Computed values

Task: estimate the HSE06@PBE result for monoclinic lithium sulfate.
Answer: theoretical smallest direct gap 8.156 eV

Task: estimate the DFT-PBEsol result for N substituting for C in Si3C2Ge (space group I-4m2) (25% N).
Answer: mean distance from the doped site to its 4 nearest neighbours 1.871 Å and change in volume per atom 7.157 %

Q: What does DFT-PBEsol give for the (100) surface of Rb2PdAgF6 (space group I4/mmm) (12.2 Å film)?
A: The work function is 5.35 eV.

Task: estimate the DFT-PBEsol result for a (001) slab of diamond cubic silicon (slab thickness 16.3 Å, H-passivated).
Answer: electron affinity 4.03 eV

Task: estimate the PBEsol+D3 result for a 2D sheet of MgPb₃I₈ (space group P2/m) (2 ML).
Answer: ionization potential 6.05 eV

Task: estimate the HSE06@PBE result for smithsonite (ZnCO3) (space group R-3c).
Answer: theoretical band gap 5.84 eV

Task: estimate the PW91 result for a (101̄0) slab of Fe₂Ni (space group P3̄m1) (film thickness 16.8 Å).
Answer: work function 3.96 eV

Task: estimate the DFT-PBEsol result for the point defect V_{N}⁰ (next to 3 Ge) in ordered Ge₁.₅Si₁.₅N₄ (space group R3) (28-site supercell).
Answer: theoretical widest gap near the Fermi level 1.552 eV and theoretical gap between filled and empty levels 0.000 eV

Task: estimate the DFT-PBEsol result for V substituting for Nb in TiNbCo4 (space group F-43m) (1 in 4).
Answer: lattice constant a 6.585 Å, mean distance from the doped site to its 16 nearest neighbours 2.730 Å and change in volume per atom -1.161 %

Q: What does DFT-PBEsol give for a (100) slab of Ni₂GaSb (space group Pmn2₁) (film thickness 5.5 Å)?
A: The density of states within about 0.2 eV of the Fermi level is 0.649 states/eV per atom.

Task: estimate the DFT-r2SCAN result for the (100) surface of AgCuIn4 (space group I422) (6.9 Å film) (remark: doubtful: it includes the strain energy of another functional's geometry).
Answer: surface energy 0.55 J/m²

Task: estimate the PBE+D3(BJ) result for a 2D sheet of BiInSb₂Te₆ (space group Cm) (2 ML).
Answer: mean distance to the nearest neighbour 2.998 Å, height between the outermost atoms 17.43 Å and mean spacing of the layers 10.01 Å

Task: estimate the DFT-PBE result for Ga2Al2Sb3As (space group Fmm2).
Answer: energy of mixing from GaAlSb2 and GaAlAs2 in the P-4m2 structure 14.22 meV/atom

Q: What does DFT (LDA) give for a (010) slab of ordered Mg₀.₂₅Zn₀.₇₅O (space group Amm2) (film thickness 7.9 Å) (remark: doubtful: it includes the strain energy of another functional's geometry)?
A: The surface energy is 2.93 J/m².

Task: estimate the DFT-PBE result for a (0001) slab of 4H-germanium (space group P6₃/mmc) (slab thickness 6.7 Å, H-passivated).
Answer: electron affinity 4.05 eV

Q: What does DFT-PBE give for the point defect Ga_{Ge} in ordered Ge₀.₅SiSn₀.₅C (space group P3m1) (doped with 11.1% gallium)?
A: The density of states within about 0.4 eV of the Fermi level is 0.126 states/eV per atom.

Task: estimate the LAK result for TiCrFe₂S₄ (space group P2/m) (remark: doubtful).
Answer: net moment 1.00 μB per atom

Task: estimate the DFT-HSE06 result for a sheet of HfS2 (space group P63mc) (1 layer).
Answer: theoretical band gap 2.03 eV
When HfS2 (P-3m1) is measured, the band gap is 1.96 eV (n-type).

Q: What does DFT-r2SCAN give for a (112̄0) slab of CuPt-type In₀.₅Ga₀.₅As (film thickness 10.4 Å)?
A: The ionization potential is 5.12 eV.

Q: What does MACE-MPA-0 (machine-learned potential) give for the point defect V_{Cs}⁰ (site 2 of 2) in ordered Cs₀.₅Rb₀.₅Cl₀.₇₅Br₀.₂₅ (space group Pmm2) (+0.8% equibiaxial strain parallel to (100) ({110} of the underlying tetragonal lattice), 32-atom simulation cell, pure elements as reservoirs)?
A: The defect formation energy is 3.00 eV.

Q: What does DFT-PBEsol give for MnFe₂Co₃P₃ (space group Amm2)?
A: The largest spin moment on one atom is 2.703 μB and the energy of mixing from MnCoP and FeCoP in the P-62m structure is -6.495 meV/atom.

Task: estimate the DFT-PBEsol result for the (100) surface of ThCr2Si2-type BaPd2As2 (space group I4/mmm) (8.9 Å film).
Answer: work function 3.70 eV

Task: estimate the optB88-vdW result for a 2D sheet of ordered HfS₀.₅SeTe₀.₅.
Answer: theoretical band gap 0.25 eV

Q: What does PBE+D3(BJ) give for Se substituting for Te in Sn2S3Te (space group P3m1) (1 in 4)?
A: The density of states within about 0.4 eV of the Fermi level is 0.209 states/eV per atom.